Crystal & Symmetry & Case & Theory & Remark & Energy relative to the Imm2 order [meV/atom] \\
\hline
Cd2SnZn2Te5 & P1 & Cm order with 37% unlike pairs & WC & doubtful: it includes the strain energy of another functional's geometry & -10.15 \\
Mg5ZrTa3 & C2/m & C2/m order with 50% unlike pairs & HSE06 & doubtful: it includes the strain energy of another functional's geometry & 2.076 \\
KNaCu$_2$S$_2$ & No. 58 & - & HSE06 & doubtful: it includes the strain energy of another functional's geometry & -1.685 \\
Cu$_2$SiSe$_3$ & No. 8 & Cm configuration, 56% heteroatomic pairs & AM05 & doubtful: it includes the strain energy of another functional's geometry & -0.011 \\
Ti$_3$Pt$_2$NiSi$_3$ & No. 8 & - & HSE06 & - & 2.101 \\
W2SSe3 & C2/m & - & LDA & doubtful: it includes the strain energy of another functional's geometry & 0.239 \\
CsRbNa$_2$SeS & No. 6 & - & PET-MAD-S 1.6 (machine-learned potential) & - & -0.577 \\
Li$_2$GeTe$_3$ & No. 1 & - & MACE-MPA-0 (machine-learned potential) & - & 25.75 \\
MgCd$_2$Zn$_2$O$_5$ & No. 1 & P1 ordered phase & SevenNet-l3i5+D3(BJ) (machine-learned potential) & - & 4.306 \\
CdHg$_3$MgSe$_5$ & No. 21 & - & LDA & doubtful: it includes the strain energy of another functional's geometry & 1.166 \\
SbAs (antimony arsenide) & No. 15 & - & TM & doubtful: it includes the strain energy of another functional's geometry & 30.33 \\
HfNbCrN$_3$ & No. 15 & - & MS-PBEl & doubtful: it includes the strain energy of another functional's geometry & -10.73 \\
Hg$_3$S$_2$Te & No. 9 & P1 ordered phase & TPSS & doubtful: it includes the strain energy of another functional's geometry & -1.719 \\
Cd$_2$HgMg$_2$S$_4$Se & No. 5 & C2 configuration, 50% heteroatomic pairs & PET-OMAD-S (machine-learned potential) & - & 5.722 \\
Na3BrI2 & P1 & P1 order with 50% unlike pairs & HSE06 & doubtful: it includes the strain energy of another functional's geometry & 1.865 \\
Ga5N2P2As & F222 & - & PET-OMat-S+D3(BJ) (machine-learned potential) & - & -2.682 \\